Simulation summary

## the aqueous cleavage of the Si-N bond of Si(OH)2-NH in the ring Si(OH)2NH(SiH2NH)3 (a cluster model of silicon nitride) by acid hydrolysis with H3O⁺, 3 further explicit waters, etchant at 1 mol/L, associative path
r2SCAN-D4/SMD//B3LYP-D4 results
remark: this method missed its lab check; the change with temperature is unreliable; ωB97M-V's Si-N barriers are far below those from measured etch rates
lg(k/s⁻¹) per bond from Eyring theory at 80 °C and c(etchant) = 1 mol/L: 5.0
lg(k/s⁻¹) per bond from Eyring theory at 160 °C and c(etchant) = 1 mol/L: 4.4

## HO2⁻-induced Si–O scission in Si(OSiH3)F2-OSiH3 (a cluster mimicking SiO2) in aqueous medium via a pathway that preserves the reagent's O–O bond, 3 extra explicit H2O, [etchant] = 1 M, associative pathway
ωB97M-V/C-PCM//B3LYP-D4 results
remark: this method missed its lab check; the change with temperature is unreliable
lg(k/s⁻¹) per bond from Eyring theory at 80 °C and c(etchant) = 1 mol/L: 1.0